formula	method	highest phonon frequency ν_max [THz]	orientation-averaged slow shear wave velocity [km s⁻¹]	angle-averaged fast transverse acoustic (FTA) wave speed [km s⁻¹]	compressional wave speed averaged over propagation directions [km s⁻¹]
zincblende SiC	r²SCAN	29.3	7.46	8.67	12.6